Computed values

TiSi2(111) (Strukturbericht C54, Si termination) with C on one top-plane Si site, lattice constants ordered a < b < c, carbon displaced from the site upon relaxation; r²SCAN+rVV10 on rescaled rev-vdW-DF2 geometries (remark: the same calculation in rev-vdW-DF2 missed its lab check on pure metals; the clean surface is partly reconstructed); substitutional incorporation energy (C supplied by gaseous CH4 minus 2 H2, displaced Si going to crystalline Si): 2.37 eV; segregation energy ΔE_seg referenced to a like site 4.4 Å beneath the surface (negative values favour this site): -1.65 eV
wet-chemical oxidation of the Si-H bond in Si(OH)F2-H with aqueous PAA (peracetic acid), 3 additional explicit water molecules, 1 M etchant, stepwise oxidation; LC-ωPBE-D3(BJ)/SMD//B3LYP-D4 (remark: this method missed its lab check); Gibbs energy of the fourth transition state relative to the separated reactants (H-O forms, Si-H breaks and O-O breaks, 25 °C): 101.8 kJ/mol; free energy of the product complex with respect to the isolated reactants at 25 °C: -438.9 kJ mol⁻¹
intermediate in the gas-phase formation of Ta(CH3)F4 and Al(CH3)2F from TaF5 and Al(CH3)3 via ligand exchange, singlet, both breaking and forming bonds present; ωB97M-V//ωB97X-D3(BJ) (remark: not checked against measurements); enthalpy relative to the separated reactants at 298 K: -112.6 kJ mol⁻¹
zinc-blende ZnTe, interstitial H (H_i) diffusion, path: the lowest for long-range travel, charge -1; DFT-PBEsol (remark: a rival form or path lies close; not checked against measurements); migration volume (positive if pressure raises the barrier): -2.5 Å^3; strain derivative of the migration barrier for biaxial strain in the (001) plane (tensile positive), minimum over orientations: -95 meV/%; highest slope of migration energy vs. tensile biaxial strain in the (001) plane among hop orientations: 58 meV/%; (∂E_m/∂ε)_min over orientations, uniaxial stress along [110], tension positive: -116 meV/%; upper limit over orientations of the slope of hopping barrier versus tensile strain, uniaxial loading along [110]: 29 meV/%
amorphous Al2O3 on (-201) β-Ga2O3, O atom (bonded to 3 Ga at 1.83 to 1.95 Å; 6.0 Å into the β-Ga2O3 from the interface) in a stack; HSE06 ΔSCF (remark: atoms' shifts narrowly missed their lab check; one small model of the interface; the glass has partly ordered); ΔBE of O 1s (reference: mean line inside β-Ga2O3): -0.11 eV
the aqueous cleavage of the Si-Sn bond of Si(OH)3-SnH3 (a cluster model of SiGeSn) by F⁻, 3 further explicit waters, etchant at 1 mol/L, associative path; ωB97M-V/SMD//B3LYP-D4 (remark: this method missed its lab check); product complex (PC) electronic energy relative to infinitely separated reactants: -129.9 kJ mol⁻¹
non-crystalline HfO2 with 6.7 surface OH groups per square nanometer, reaction [C4H9S]* + MoO2Cl2 → Cl* + [C4H9S]MoO2Cl at a full inhibitor layer of butanethiol (bound by BuSH + OH* → C4H9S* + H2O; 3.3 per nm²), less one molecule per cell,, A = 1.19 nm² per cell; rev-vdW-DF2//r²SCAN+rVV10 (remark: not checked against measurements; one patch of a glass that a learned potential made); ΔE_rxn (separated reactants → adsorbed products): -0.71 eV; ΔE_rxn (separated reactants → separated products): 0.06 eV
gaseous Sn(OtBu)2, name: bis(tert-butoxo)tin; ωB97M-V//ωB97X-D3(BJ); E(cation//cation) − E(cation//neutral): -0.37 eV; energy change on structural relaxation of the anion after vertical electron attachment: -0.26 eV
O vacancy–F complex near the amorphous Al2O3/bixbyite In2O3(001) interface, 4.7 Å from interface 1, on the bixbyite In2O3 side; HISS (remark: one site in one model; not checked against measurements); binding energy with respect to atomic F (positive = exothermic binding), q = +1 → +1: 6.09 eV; E_bind referenced to a free F atom (Fermi energy at the VBM of bixbyite-phase In2O3, positive if favorable): 2.78 eV; F binding energy relative to the gas-phase atom (positive when bound, E_F midway between the VBM and CBM of bixbyite In2O3): 4.55 eV; energy cost of removing the bound F as a free atom with E_F at the conduction band edge of bixbyite-phase In2O3: 5.93 eV
As(NMe2)3 adsorbed on hydroxylated α-Al2O3(0001), with 15.3 bridging OH per nm², intact molecule, surface coverage 0.73 nm^-2; rev-vdW-DF2//r²SCAN+rVV10 (remark: not checked against measurements); adsorption energy (negative if bound): -0.72 eV
a-InGaZnO (In:Ga:Zn = 2:1:2), O atom (bonded to 2 In, 1 Ga and 1 Zn; 2.52 Å from the defect) at an O vacancy holding one H (charge +1; as H on metal; the missing O was bonded to 1 In, 1 Ga and 2 Zn; nearest metals Zn at 2.0 Å, Zn at 2.0 Å, Ga at 2.2 Å, In at 2.9 Å and Zn at 3.1 Å); LAK on r²SCAN geometries (remark: such values missed their lab check; a learned potential made the glass; includes a lasting rearrangement of the glass); ¹⁷O quadrupolar coupling constant C_Q: 2.75 MHz
the reaction CHNH2* → NH2* + CH* on Ru/Si-terminated CsCl-type RuSi(110); harmonic transition-state theory on rev-vdW-DF2 (remark: this method missed its lab check on barriers); log10 of the forward rate constant in s⁻¹ at 200 °C: -1.6; log10 of the forward rate constant in s⁻¹ at 300 °C: 0.8; log10 of the forward rate constant in s⁻¹ at 400 °C: 2.5; log10 k_b (s⁻¹ per site, unit coverages) at 300 °C: 1.8
hydrogen-passivated (2×1) reconstruction of the silicon (001) surface, outside the reaction site, reaction Cl* + H* → HCl(g) (recombinative desorption) at the two atoms of one dimer (Si-Cl and Ge-H), A = 2.36 nm² per surface cell; RPBE//r²SCAN+rVV10 (remark: not checked against measurements); E_rxn to fully separated products: 2.05 eV
initially clean asymmetric-dimer Si(100)-p(2×2) with Cl added to a coverage of 13.5 × 10¹⁴ atoms/cm², recoil ejection of Cl from the surface, outward normal impulse on an outermost chlorine atom bound to 1 surface silicon atom, 1.18 nm² simulation cell at 0 K; r²SCAN+rVV10 on r²SCAN geometries (remark: the same calculation in r2SCAN missed its lab check on differences between elements' cohesive energies); energy required to fully detach neutral Cl without re-optimisation of any atomic positions: 4.43 eV
gas-phase reaction SnH2I2 → SnHI2 + H; a collision-limit estimate on ωB97M-V//PBE0-D3(BJ) (remark: not checked against measurements); log10 of an upper bound on the high-pressure rate constant in s⁻¹ at 200 °C: -14.7; log10 of an upper bound on the high-pressure rate constant in s⁻¹ at 300 °C: -9.2; log10 of an upper bound on the high-pressure rate constant in s⁻¹ at 400 °C: -5.3
bixbyite diindium trioxide (space group Ia-3), N–Ge complex (N_O–Ge_In), charge +3, spin 1/2, on the In site with 6 O at a mean 2.19 Å, about C1 symmetry, nucleus: O with 1 N at 1.35 Å and 2 In at 2.30 to 2.33 Å, 1.35 Å from the atom with the most spin; DFT-HSE06; ¹⁷O HFC principal value A_ii (lowest in magnitude): 14.9 MHz; principal component of A(¹⁷O) with the second-largest magnitude: 18.4 MHz; ¹⁷O principal hyperfine coupling constant (largest in magnitude): -103 MHz; core-polarisation term of the isotropic ¹⁷O HFCC: 31.9 MHz